Computed values

compound & space group & case & theory & result \\
\hline
Nb₃Si & Pm-3n & on the lattice of Mo3Si & PET-OMat-S (machine-learned potential) & bulk modulus K 321 GPa \\
RbGaO₂ & Fd-3m & +2% biaxial strain in the (001) plane & PBEsol & E(ε) − E(0) 1.727 meV atom⁻¹ \\